Calculated properties

formula & case & theory & remark & share of O in the valence band edge & share of Ti in the conduction band edge & share of O in the conduction band edge \\
\hline
TiO2 in the rutile structure with Be on 1 of the Ti sites and 1 O site left vacant in 12 formula units & lowest arrangement found, stress-free, space group P1 & r2SCAN+rVV10 & not checked against measurements & 0.97 & 0.95 & 0.05 \\